Simulation summary

Formula, Space group, System, Theory, Remark, Specific surface energy [J m⁻²]
tetragonal Zn₂InAl₂ (100) surface, I4/mmm, 9.9 Å film, hybrid DFT (HSE06), doubtful: it includes the strain energy of another functional's geometry, 0.90
tetragonal Sr₂HfSnO₆ (100) surface, I4/m, 11.4 Å film, DFT (PBEsol), -, 1.29
cubic RhZnSb (110) surface, F-43m, 4.3 Å film, hybrid DFT (HSE06), doubtful: it includes the strain energy of another functional's geometry, 0.97
trigonal ScAu₂AgGa₂ (11-20) surface, P-3m1, 4.4 Å film, DFT (LDA), doubtful: it includes the strain energy of another functional's geometry, 1.31
orthorhombic TaSi₂C₃ (110) surface, Cmc2₁, 4.9 Å film, r2SCAN+SOC, -, 2.41
tetragonal BaO2, I4/mmm, "(100) surface, 3.8 Å film", DFT (LDA), -, 1.02
rhombohedral NiAgCu₂ (11-20) surface, R3m, 6.6 Å film, DFT (PBEsol), -, 1.62
orthorhombic YWN₃ (010) surface, Ama2, 14.5 Å film, r2SCAN+SOC, doubtful: it includes the strain energy of another functional's geometry, 1.09
triclinic V₂AgO₆ (100) surface, P-1, 13.8 Å film, DFT (r2SCAN), doubtful: it includes the strain energy of another functional's geometry, 0.49
hexagonal ordered W₀.₂₅Mo₀.₇₅Ru (11-20) surface, P-6m2, 4.1 Å film, AM05, doubtful: it includes the strain energy of another functional's geometry, 3.18
monoclinic RbZnInAs₂ (100) surface, C2/m, 13.5 Å film, DFT (PBEsol), -, 0.40
monoclinic CrP₂ (100) surface, C2/m, 7.1 Å film, r2SCAN+rVV10, doubtful: it includes the strain energy of another functional's geometry, 1.80
rhombohedral LaYAsSb (11-20) surface, R3m, 10.8 Å film, AM05, doubtful: it includes the strain energy of another functional's geometry, 1.17
orthorhombic BaTeS₃ (001) surface, Pnma, 22.0 Å film, HISS, doubtful: it includes the strain energy of another functional's geometry, 0.27
orthorhombic Tb₂B₂C₃ (100) surface, Cmmm, 5.0 Å film, DFT (PBEsol), -, 1.81
orthorhombic TaWMo₂ (010) surface, Immm, 4.5 Å film, rMS-RPBEl, doubtful: it includes the strain energy of another functional's geometry, 3.00
WNi3, I4/mmm, "(100) surface, 3.5 Å film", hybrid DFT (HSE06), doubtful: it includes the strain energy of another functional's geometry, 2.78
CrIr3, P63/mmc, "(0001) surface, 6.4 Å film", DFT (PBEsol), -, 2.87
tetragonal LaNiCuSi₂ (100) surface, I-4m2, 6.1 Å film, HISS, doubtful: it includes the strain energy of another functional's geometry, 1.63
monoclinic Bi₂O₂Se (100) surface, C2/c, 16.5 Å film, BEEF-vdW, doubtful: it includes the strain energy of another functional's geometry, 0.23
orthorhombic TaVGe (010) surface, Pnma, 3.4 Å film, DFT (r2SCAN), -, 2.52
hexagonal VIr₃ (0001) surface, P6₃/mmc, 8.6 Å film, hybrid DFT (HSE06), doubtful: it includes the strain energy of another functional's geometry, 2.98
monoclinic ordered NaCl₀.₈Br₀.₂ (110) surface, C2/m, 11.4 Å film, DFT (LDA), doubtful: it includes the strain energy of another functional's geometry, 0.44
orthorhombic Ta₂SnSe₄ (100) surface, Imm2, 6.8 Å film, vdW-DF2, doubtful: it includes the strain energy of another functional's geometry, 0.52